Computed values

DFT-LDA gives hexagonal IrCuZn4Si2 in P-6m2 a cell volume per atom of 14 Å³ per atom.
SOGGA predicts that NaTlO2 in R3m has a cell volume per atom of 14 Å³ per atom.
MACE-MPA-0 (machine-learned potential) gives CdZnSi2SbP3 in P1 (at 8 GPa) a cell volume per atom of 21 Å³ per atom.
GFN1-xTB (tight binding) gives trigonal SbGa3P2As2 in P3m1 (4 GPa) a cell volume per atom of 23 Å³ per atom.
MACE-MPA-0 (machine-learned potential) predicts that LiBaOH in P4/nmm has a cell volume per atom of 15 Å³ per atom.
SCAN+rVV10 gives 2H-YCuO2 in P6_3/mmc (10 GPa) a cell volume per atom of 14 Å³ per atom.
HSE predicts that In2SnI4 in C2/m (at 0.5 GPa) has a cell volume per atom of 40 Å³ per atom.
HSE gives YRu2GeAs in I4mm a cell volume per atom of 17 Å³ per atom.